Computed values

At the r2SCANh level, rhombohedral RaMoF₆ (space group R3̄m) (biaxial ε∥ = +2%, (112̄0) plane) shows a maximum local spin moment of 1.720 Bohr magnetons.
At the BEEF-vdW level, rhombohedral CoSnO₃ (space group R3̄) (uniaxial [0001] strain of -2%) shows a maximum local spin moment of 2.613 Bohr magnetons, a ΔE vs. the undeformed cell of 2.460 meV per atom and a σ_uniaxial (tensile > 0) of -3.078 GPa.
According to hybrid DFT (HSE06), tetragonal Ca₂MnO₄ (space group I4/mmm) (remark: not the ground state) has a maximum local spin moment of 2.810 Bohr magnetons. In experiments on it, the ordered moment is 2 μB (tetragonal, for Mn, 4.2 K).
At the HSEsol level, orthorhombic LuVPO (space group Pmma) (biaxial ε∥ = +1%, (100) plane) shows a maximum local spin moment of 2.119 Bohr magnetons, a ΔE vs. the undeformed cell of 2.748 meV per atom and a ⟨σ∥⟩ (tension positive) of 2.591 GPa.